Task: estimate the DFT-PBEsol result for chlorine at the nitrogen position (ClN) in Hf<sub>3</sub>ZrCN<sub>3</sub> (space group Pm-3m) (1 in 12).
Answer: substitution energy E<sub>sub</sub> 4.35 eV

Q: What does hybrid DFT (HSE06) give for Hg substituting for B (next to 2 As and 2 Sb) in B5P2As2Sb (space group Imm2) (1 in 25) (remark: doubtful: it includes the strain energy of another functional's geometry)?
A: The substitution energy E<sub>sub</sub> is 3.78 eV.

Task: estimate the DFT-PBEsol result for silicon at the germanium position (SiGe) (site 2 of 2) in SrGe<sub>3</sub> (space group I4/mmm) (1 in 24).
Answer: substitution energy E<sub>sub</sub> 0.23 eV

Task: estimate the MACE-MPA-0 (machine-learned potential) result for zinc at the aluminum position (ZnAl) (10-fold site) in Nb<sub>2</sub>Al<sub>3</sub> (space group Fdd2) (1 in 18).
Answer: substitution energy E<sub>sub</sub> 0.35 eV

Q: What does HSE06+D3(BJ) give for niobium at the hafnium position (NbHf) (site 1 of 2) in Hf<sub>2</sub>ZrTaS<sub>8</sub> (space group P2/m) (1 in 4)?
A: The substitution energy E<sub>sub</sub> is 2.36 eV.

Task: estimate the DFT (LDA) result for silicon at the gallium position (SiGa) in Ga<sub>4</sub>As<sub>3</sub>Sb (space group I-42m) (1 in 20) (remark: doubtful: it includes the strain energy of another functional's geometry).
Answer: substitution energy E<sub>sub</sub> 1.24 eV

Q: What does MACE-MPA-0+D3(BJ) (machine-learned potential) give for rhodium at the iridium position (RhIr) in Cs<sub>3</sub>IrO<sub>4</sub> (space group I4/mmm) (1 in 4)?
A: The substitution energy E<sub>sub</sub> is 1.05 eV.

Q: What does vdW-DF-cx give for Ge substituting for P (site 4 of 5) in In4Al2NP5 (space group Pm) (1 in 10) (remark: doubtful: it includes the strain energy of another functional's geometry)?
A: The substitution energy E<sub>sub</sub> is 1.42 eV.

Task: estimate the SOGGA result for cobalt at the nickel position (CoNi) in RuRh<sub>2</sub>NiAl<sub>4</sub> (space group Amm2) (1 in 4) (remark: doubtful: it includes the strain energy of another functional's geometry).
Answer: substitution energy E<sub>sub</sub> 0.04 eV

Task: estimate the DFT-PBEsol result for iron at the manganese position (Fe<sub>Mn</sub>) in VMoMn<sub>4</sub> (space group F-43m) (1 in 16).
Answer: substitution energy E<sub>sub</sub> 0.02 eV

Task: estimate the DFT (r2SCAN) result for cobalt at the iron position (CoFe) (13-fold site) in Fe<sub>2</sub>Si (space group P-62m) (1 in 18).
Answer: substitution energy E<sub>sub</sub> 0.17 eV

Task: estimate the DFT (r2SCAN) result for Na substituting for In in chalcopyrite AgInS2 (space group I-42d) (1 in 8).
Answer: substitution energy E<sub>sub</sub> 1.62 eV

Task: estimate the rVV10 result for tungsten at the molybdenum position (W<sub>Mo</sub>) (site 1 of 3) in Mo<sub>3</sub>VS<sub>3</sub>Te<sub>5</sub> (space group P1) (1 in 6) (remark: doubtful: it relaxed to a cell whose proportions differ from the given one's by over 8%).
Answer: substitution energy E<sub>sub</sub> 0.43 eV

Task: estimate the BEEF-vdW result for magnesium at the niobium position (MgNb) in cubic NbC (1 in 16) (remark: doubtful).
Answer: substitution energy E<sub>sub</sub> 2.01 eV

Q: What does SOGGA give for iron at the silicon position (FeSi) in B20 CoSi (space group P2<sub>1</sub>3) (1 in 16)?
A: The substitution energy E<sub>sub</sub> is 2.16 eV.

Q: What does r²SCAN+D3(BJ)-ATM give for sulfur at the bromine position (SBr) (site 1 of 3) in Rb<sub>2</sub>CuBr<sub>3</sub> (space group Pnma) (1 in 24) (remark: doubtful: it includes the strain energy of another functional's geometry)?
A: The substitution energy E<sub>sub</sub> is 2.04 eV.

Q: What does DFT-PBEsol give for Zn substituting for Cu in CuInSiTe4 (space group I-4) (1 in 5) (remark: doubtful)?
A: The substitution energy E<sub>sub</sub> is 0.18 eV.

Task: estimate the DFT-PBEsol result for La substituting for Ba in BaGa4 (space group I4/mmm) (1 in 5).
Answer: substitution energy E<sub>sub</sub> -0.20 eV

Task: estimate the OFR2 result for gold at the cadmium position (AuCd) (site 4 of 4) in Cd<sub>4</sub>ZnS<sub>4</sub>Te (space group R3m) (1 in 16) (remark: doubtful: it includes the strain energy of another functional's geometry).
Answer: substitution energy E<sub>sub</sub> 2.13 eV

Q: What does DFT (LDA) give for Se substituting for Te (4-fold site) in Cs2Te3 (space group Immm) (1 in 21) (remark: doubtful: it includes the strain energy of another functional's geometry)?
A: The substitution energy E<sub>sub</sub> is 1.13 eV.

Q: What does DFT-PBEsol give for Pb substituting for Ga (site 2 of 3) in Y2PdAu3Ga4 (space group C222) (1 in 12)?
A: The substitution energy E<sub>sub</sub> is 1.15 eV.

Q: What does DFT (r2SCAN) give for oxygen at the fluorine position (OF) (4-fold site) in Na<sub>2</sub>ScAgF<sub>6</sub> (space group R3) (1 in 24)?
A: The substitution energy E<sub>sub</sub> is 3.51 eV.

Q: What does DFT-PBEsol give for gallium at the germanium position (GaGe) (site 2 of 3) in Ge<sub>3</sub>Zr<sub>2</sub>TiO<sub>9</sub> (space group P3) (1 in 9)?
A: The substitution energy E<sub>sub</sub> is 0.73 eV.

Task: estimate the MACE-MPA-0 (machine-learned potential) result for Cd substituting for Al (8-fold site) in MnFe4Al3 (space group P4/mmm) (1 in 12).
Answer: substitution energy E<sub>sub</sub> 2.37 eV

Task: estimate the MACE-MPA-0 (machine-learned potential) result for zinc at the cadmium position (ZnCd) (site 4 of 7) in Cd<sub>7</sub>Se<sub>2</sub>Te<sub>5</sub> (space group R3m) (1 in 21).
Answer: substitution energy E<sub>sub</sub> 0.19 eV

Q: What does DFT-PBEsol give for rubidium at the barium position (RbBa) (12-fold site) in Ba<sub>8</sub>Sr<sub>6</sub>Ir (space group R-3) (1 in 16)?
A: The substitution energy E<sub>sub</sub> is 0.30 eV.

Task: estimate the HSE06+D3(BJ) result for selenium at the tellurium position (SeTe) in 1T-HfTe<sub>2</sub> (1 in 18).
Answer: substitution energy E<sub>sub</sub> -0.73 eV

Q: What does DFT (r2SCAN) give for Pb substituting for In (next to 3 As and 1 P) in In4Ga2PAs5 (space group C2) (1 in 12) (remark: doubtful)?
A: The substitution energy E<sub>sub</sub> is 1.43 eV.

Q: What does vdW-DF2 give for palladium at the iridium position (PdIr) (next to 6 Ga and 7 Ir) in Ir<sub>2</sub>Ga (space group P2/m) (1 in 16) (remark: doubtful: it includes the strain energy of another functional's geometry)?
A: The substitution energy E<sub>sub</sub> is -0.38 eV.

Task: estimate the hybrid DFT (HSE06) result for indium at the lead position (InPb) in beta-LiPb (space group Pm-3m) (1 in 16).
Answer: substitution energy E<sub>sub</sub> 0.05 eV

Q: What does optPBE-vdW give for Ge substituting for Ga in Zn2Ga (space group I4/mmm) (1 in 9) (remark: doubtful: it includes the strain energy of another functional's geometry)?
A: The substitution energy E<sub>sub</sub> is 0.49 eV.

Task: estimate the PET-OMat-S (machine-learned potential) result for Rh substituting for Ir in LaIr2CoAl4 (space group R-3m) (1 in 8).
Answer: substitution energy E<sub>sub</sub> -0.02 eV